Simulation summary

Compound & System & Method & Remark & Result \\
\hline
SiCl$_2$OH adsorbed on CsCl-type RuSi(110) with Ru/Si termination & - & rev-vdW-DF2 & - & q$_{Bader}$(ads) -0.11 e; work function change upon adsorption at one adsorbate per 0.97 nm² -0.13 eV; highest harmonic wavenumber of the adsorbate 3696 cm^-1 \\
incoming H atom adsorbed on Mo(110) with 1.8 CH$_2$CHCH$_2$ per nm² already on the surface & surface cell area 1.12 nm² & rev-vdW-DF2 & - & q$_{Bader}$(ads) -0.47 e; adsorbate-induced work function change -0.01 eV; highest harmonic wavenumber of the adsorbate 1142 cm^-1 \\
NEt3 adsorbed on hydroxylated anatase TiO2(001), with 4.7 terminal OH per nm² & molecularly adsorbed at 0.78 per nm² & r2SCAN+rVV10 & the real surface's reconstruction is left out; at best metastable, as a reacted form is lower in r2SCAN+rVV10 & total Bader charge summed over the adsorbate atoms, net of nuclear charge 0.13 e; adsorption-induced vacuum level shift -0.64 eV \\
I-precovered Ir(111) (6.8 I per nm²) with adsorbed H$_2$ & surface cell area 1.03 nm² & rev-vdW-DF2 & an adsorbed state may be short-lived & q$_{Bader}$(ads) -0.01 e; adsorbate-induced work function change -0.03 eV; highest harmonic wavenumber of the adsorbate 4276 cm^-1 \\
Hf(NMe2)4 adsorbed on amorphous InGaZnO4 with 6.9 OH per nm² & molecularly adsorbed at 0.86 per nm² & r2SCAN+rVV10 & one small patch, and a learned potential made the glass; the surface is metastable, as it has a lower form & total Bader charge summed over the adsorbate atoms, net of nuclear charge 0.18 e; adsorption-induced vacuum level shift -0.36 eV \\
SO$_2$ on OH/H-terminated Si(100)-(2×1), one of each per dimer, with the OH groups all on one side of the dimer row & molecularly adsorbed at 0.85 per nm² & r2SCAN+rVV10 & at best metastable, as a reacted form is lower in r2SCAN+rVV10 & total Bader charge summed over the adsorbate atoms, net of nuclear charge -0.11 e; adsorption-induced vacuum level shift 0.06 eV \\
Rh(C$_2$H$_4$)Cl$_2$ on Rh(111) & - & rev-vdW-DF2 & - & q$_{Bader}$(ads) -0.38 e; work function change upon adsorption at one adsorbate per 1.01 nm² -0.51 eV; highest harmonic wavenumber of the adsorbate 3122 cm^-1 \\
benzotriazole adsorbed on amorphous Si3N4 with 4.3 NH2 and 4.3 NH per nm² & coverage 0.86 per nm², intact & r2SCAN+rVV10 & one small patch, and a learned potential made the glass; the surface is metastable, as it has a lower form & total Bader charge summed over the adsorbate atoms, net of nuclear charge -0.06 e; adsorption-induced vacuum level shift 0.44 eV \\
MoBr2 adsorbed on Si-terminated tetragonal MoSi2(112) & - & rev-vdW-DF2 & - & q$_{Bader}$(ads) -0.76 e; work function change upon adsorption at one adsorbate per 1.24 nm² 0.22 eV; highest harmonic wavenumber of the adsorbate 254 cm^-1 \\
C2H6 adsorbed on hydroxylated wurtzite ZnO(10-10), with 3.0 terminal OH, 3.0 bridging OH and 3.0 H2O per nm² & coverage 0.75 per nm², intact & r2SCAN+rVV10 & - & total Bader charge summed over the adsorbate atoms, net of nuclear charge 0.00 e; adsorption-induced vacuum level shift -0.04 eV \\
SiClI$_2$ adsorbed on the Co/Si-terminated CoSi(100) surface & - & rev-vdW-DF2 & - & q$_{Bader}$(ads) -0.13 e; work function change upon adsorption at one adsorbate per 1.17 nm² 0.21 eV; highest harmonic wavenumber of the adsorbate 501 cm^-1 \\
SiH2I2 adsorbed on Si0.5Ge0.5(100)-(2×1), with one H on each dimer atom & coverage 0.82 per nm², intact & r2SCAN+rVV10 & one random arrangement of the alloy & total Bader charge summed over the adsorbate atoms, net of nuclear charge 0.00 e; adsorption-induced vacuum level shift 0.10 eV \\
hexafluorobutadiene adsorbed on bare TiN(100) & molecularly adsorbed at 0.86 per nm² & r2SCAN+rVV10 & partly dissociated, with a bond stretched by over 18%; at best metastable, as a reacted form is lower in r2SCAN+rVV10 & total Bader charge summed over the adsorbate atoms, net of nuclear charge -1.42 e; work function shift upon adsorption 1.50 eV \\
atomic Cl adsorbed on hydroxylated rutile SnO2(110), with 4.7 terminal OH and 4.7 bridging OH per nm² & adsorbate density 0.78 nm^-2 & r2SCAN+rVV10 & - & total Bader charge summed over the adsorbate atoms, net of nuclear charge -0.30 e; adsorption-induced vacuum level shift 0.35 eV; absolute Hirshfeld spin moment of the adsorbate 0.58 μ_B \\
CH$_2$N/β-Mo$_2$N(001) (mixed Mo/N termination) & - & rev-vdW-DF2 & - & q$_{Bader}$(ads) -1.03 e; work function change upon adsorption at one adsorbate per 1.08 nm² -0.07 eV; highest harmonic wavenumber of the adsorbate 3039 cm^-1 \\
adsorbed Al(N(CH$_3$)$_2$) fragment on the mixed Al–Ir-terminated (110) facet of IrAl & - & rev-vdW-DF2 & - & q$_{Bader}$(ads) 1.23 e; work function change upon adsorption at one adsorbate per 1.02 nm² -0.53 eV; highest harmonic wavenumber of the adsorbate 2986 cm^-1 \\
SiHOH/Mo$_3$Si(110) (Si-terminated) & - & rev-vdW-DF2 & some starts fell apart, so it may be short-lived & q$_{Bader}$(ads) -0.16 e; work function change upon adsorption at one adsorbate per 1.35 nm² -0.18 eV; highest harmonic wavenumber of the adsorbate 3710 cm^-1 \\
CH$_2$ adsorbed on the fluorinated α-Al$_2$O$_3$(0001) surface with a bridging F density of 15.3 nm⁻² & molecularly adsorbed at 0.73 per nm² & r2SCAN+rVV10 & at best metastable, as a reacted form is lower in r2SCAN+rVV10; a bond of the surface opens & total Bader charge summed over the adsorbate atoms, net of nuclear charge -0.07 e; adsorption-induced vacuum level shift -0.29 eV; absolute Hirshfeld spin moment of the adsorbate 0.00 μ_B \\
OH adsorbed on the Al/Rh-terminated RhAl(110) surface & - & rev-vdW-DF2 & - & q$_{Bader}$(ads) -0.85 e; work function change upon adsorption at one adsorbate per 1.01 nm² -0.51 eV; highest harmonic wavenumber of the adsorbate 3580 cm^-1 \\
CF2 adsorbed on aminated monoclinic HfO2(001), with 3.8 bridging NH2 and 3.8 bridging OH per nm² & coverage 0.95 per nm², intact & r2SCAN+rVV10 & the surface is metastable, as it has a lower form; at best metastable, as a reacted form is lower in r2SCAN+rVV10; a bond of the surface opens & total Bader charge summed over the adsorbate atoms, net of nuclear charge -0.29 e; adsorption-induced vacuum level shift 0.64 eV \\
W(N(CH3)2)2 adsorbed on W(110) & - & rev-vdW-DF2 & - & q$_{Bader}$(ads) -0.57 e; work function change upon adsorption at one adsorbate per 1.14 nm² -1.24 eV; highest harmonic wavenumber of the adsorbate 2990 cm^-1 \\
CH$_2$CCHCCH$_2$ adspecies on the Si-terminated (011) surface of PtSi (cell axes b < a < c) & - & rev-vdW-DF2 & - & q$_{Bader}$(ads) -1.35 e; work function change upon adsorption at one adsorbate per 1.58 nm² -0.32 eV; highest harmonic wavenumber of the adsorbate 3106 cm^-1 \\
Pt(cod) adsorbed on Pt(111) & cod: 1,5-cyclooctadiene & rev-vdW-DF2 & - & q$_{Bader}$(ads) 0.50 e; work function change upon adsorption at one adsorbate per 1.29 nm² -1.50 eV; highest harmonic wavenumber of the adsorbate 3034 cm^-1 \\
Sc(CH$_3$NCH$_2$)(N(CH$_3$)$_2$) surface species on Al/Sc-terminated Al$_3$Sc(111) & - & rev-vdW-DF2 & - & q$_{Bader}$(ads) -0.53 e; work function change upon adsorption at one adsorbate per 1.16 nm² -1.18 eV; highest harmonic wavenumber of the adsorbate 3001 cm^-1 \\